Crystal & System & Theory & Remark & Result \\
\hline
the reactant complex of the gas-phase oxidative addition Ir(acac)(CO) + GeH4 → IrH(GeH3)(acac)(CO) & singlet; acac: acetylacetonate & ωB97X-D3(BJ) & - & Ge–H separation for the bond that undergoes scission in the reaction 1.53 Å; MBO of the Ge–H bond that breaks in the reaction 0.94; Ir–Ge separation for the bond created by the reaction 3.54 Å; Mayer bond order of the Ir–Ge bond formed in the reaction 0.09; Ir–H separation for the bond created by the reaction 3.32 Å; Mayer bond order of the Ir–H bond formed in the reaction 0.00 \\
Si(100)-(2×1), with one Br on each dimer atom & one impact of a neutral 75 eV Ar atom, incident along the normal, aimed at a point 0.1 Å from the highest Si atom, on a line that passes 0.77 Å from Br 2.1 Å above the top and 0.10 Å from Si at the top, slab at 0 K & r2SCAN molecular dynamics & one trajectory, not a mean & maximum depth d$_{max}$ of Ar below the topmost host atom (negative above it) -0.51 Å; minimum projectile–Br distance along the trajectory 1.35 Å; minimum projectile–Si distance along the trajectory 2.00 Å \\